First-principles data

tetragonal H2KNa [#123] by HSE06 => computed band gap 3.49 eV